Calculated properties

- GaAg₄Mg₃ (R3̄m): r2SCAN net spin moment 0.00 μB/atom
- Al₄Ni₁₃Sb₂Si₂O₂₈ (C2/m): r2SCAN+U mean atomic volume 10.5 Å3/atom
- Gd3Pd4Si4 (Immm), (105) surface: r2SCAN+rVV10 surface energy σ 1.61 J m-2
- Ge₂Sb₂Se₅ (P3̄m1): HSE06 computed minimum direct energy gap 0.47 eV, computed fundamental gap including spin–orbit effects 0.39 eV
- Ta₂₄Y₇ErN₄₈ (Cm): r2SCANh ΔHf -1.39 eV per atom
- perovskite RhScO₃: an optimally tuned hybrid (PBE-based) tuned short-range exact-exchange mixing parameter 13.1 %, spread of the Wannier function used for tuning 1.22 Å²
- Cd₃HgSe₄ (Pmn2₁), (010) surface plane: r2SCAN+rVV10 VBM depth below vacuum 5.88 eV
- strontium hexafluorosilicate (R3̄m), (112̄0) surface plane: HSE06, as a correction to r2SCAN+rVV10 ionization energy (HSE06) 10.79 eV, EA (HSE06, most stable surface) 0.60 eV